First-principles data

Compound & Space group & System & Theory & Remark & Volume [Å^3/atom] \\
\hline
In2Al4As4BiP & P3m1 & 2 + 2 superlattice & PET-OMat-S (machine-learned potential) & - & 26.2 \\
CrNi3 & Pmmn & - & PBE & not the ground state & 11.0 \\
Sc2In2AlGaN6 & Pmm2 & 1 + 1 superlattice & PBE & - & 11.3 \\
In2ScGaN4 & P3m1 & 2 + 2 superlattice & RPBE & - & 15.0 \\